crystal	system	functional	remark	result
O vacancy in the interfacial region between HfO2 and the Ga-terminated GaAs(001) substrate	0.1 Å into the GaAs from interface 1, the upper cation-terminated (001) face of GaAs against HfO2, total charge 0, reaction: the O vacancy + H2 → 2 H on its cations	RPBE + transition-state theory with a kT/h prefactor	one path at one site in one model; not checked against measurements	base-10 logarithm of the zero-point-corrected forward rate in s⁻¹ at 125 °C -5.6; base-10 logarithm of the zero-point-corrected forward rate in s⁻¹ at 400 °C 2.2
a regular Si-O bond near the interface of amorphous HfO2 on amorphous SiO2	1.3 Å into the amorphous SiO2 from interface 1, total charge 0, reaction: among the atoms of Si-O + NH3, a step that breaks Hf-O, Hf-O, Si-O, Si-N and N-H and forms Si-N and O-H	HISS + transition-state theory with a kT/h prefactor	one path at one site in one model; a more direct path may be much lower; may include a change elsewhere in the stack; not checked against measurements	base-10 logarithm of the zero-point-corrected forward rate in s⁻¹ at 125 °C -5.0; base-10 logarithm of the zero-point-corrected forward rate in s⁻¹ at 400 °C 2.5; zero-point-corrected log10 of the reverse reaction rate in s⁻¹ at 125 °C -1.0; zero-point-corrected log10 of the reverse reaction rate in s⁻¹ at 400 °C 4.9
regular gallium–oxygen bond near the interface of Al2SiO5 on GaN(0001)	0.1 Å into the amorphous Al2SiO5 from interface 1, the Ga face, (0001), of GaN against Al2SiO5, total charge 0, reaction: Ga-O + H2 → Ga-H + H-O	r²SCAN+rVV10 + transition-state theory with a kT/h prefactor	one path at one site in one model; not checked against measurements	base-10 logarithm of the zero-point-corrected forward rate in s⁻¹ at 125 °C -2.8; base-10 logarithm of the zero-point-corrected forward rate in s⁻¹ at 400 °C 3.9
near-interface Ge dangling-bond defect backed by one Ge and two Si at SiO2 on relaxed Si0.5Ge0.5(001)	0.9 Å into the Si0.5Ge0.5 from interface 1, total charge 0, reaction: Ge-H + H′2 → Ge-H′ + HH′	HISS + transition-state theory with a kT/h prefactor	one path at one site in one model; HSE06 and r2SCAN have different tops; the same calculation in HSE06 missed its lab check	base-10 logarithm of the zero-point-corrected forward rate in s⁻¹ at 125 °C -25.4; base-10 logarithm of the zero-point-corrected forward rate in s⁻¹ at 400 °C -9.5; zero-point-corrected log10 of the reverse reaction rate in s⁻¹ at 125 °C -25.4; zero-point-corrected log10 of the reverse reaction rate in s⁻¹ at 400 °C -9.5
an O dangling bond (backed by one Al and one H) near the interface of amorphous Al2O3 on monolayer WSe2	0.9 Å into the amorphous Al2O3 from interface 2, total charge 0, reaction: O-H + H′2 → O-H′ + HH′	r²SCAN+rVV10 + transition-state theory with a kT/h prefactor	one path at one site in one model; an end point may not be fully relaxed; not checked against measurements	base-10 logarithm of the zero-point-corrected forward rate in s⁻¹ at 125 °C -5.7; base-10 logarithm of the zero-point-corrected forward rate in s⁻¹ at 400 °C 2.1; zero-point-corrected log10 of the reverse reaction rate in s⁻¹ at 125 °C -5.7; zero-point-corrected log10 of the reverse reaction rate in s⁻¹ at 400 °C 2.1
near-interface Ge dangling-bond defect backed by one Ge and two Si at SiO2 on relaxed Si0.25Ge0.75(001)	0.9 Å into the Si0.25Ge0.75 from interface 1, total charge 0, reaction: Ge-H + H′2 → Ge-H′ + HH′	r²SCAN + transition-state theory with a kT/h prefactor	one path at one site in one model; the same calculation in HSE06 missed its lab check	base-10 logarithm of the zero-point-corrected forward rate in s⁻¹ at 125 °C -24.4; base-10 logarithm of the zero-point-corrected forward rate in s⁻¹ at 400 °C -8.9
V_O defect in the interface region of SiO2 on GaN(1-100)	0.7 Å into the amorphous SiO2 from interface 1, total charge +2, reaction: H in the O vacancy + H on a nearby anion → the vacancy + H2	HSE06 + transition-state theory with a kT/h prefactor	one path at one site in one model; the H2 is bound to the site; not checked against measurements	base-10 logarithm of the zero-point-corrected forward rate in s⁻¹ at 125 °C 7.3; base-10 logarithm of the zero-point-corrected forward rate in s⁻¹ at 400 °C 9.8; zero-point-corrected log10 of the reverse reaction rate in s⁻¹ at 125 °C 4.2; zero-point-corrected log10 of the reverse reaction rate in s⁻¹ at 400 °C 8.0
regular O atom near the interface of SiO2 on 4H-SiC(1-100)	1.2 Å into the amorphous SiO2 from interface 2, total charge +1, reaction: H in a bond of the channel → H on the interface's O	HISS + transition-state theory with a kT/h prefactor	one path at one site in one model; not checked against measurements	base-10 logarithm of the zero-point-corrected forward rate in s⁻¹ at 125 °C -5.2; base-10 logarithm of the zero-point-corrected forward rate in s⁻¹ at 400 °C 2.4; zero-point-corrected log10 of the reverse reaction rate in s⁻¹ at 125 °C -15.1; zero-point-corrected log10 of the reverse reaction rate in s⁻¹ at 400 °C -3.4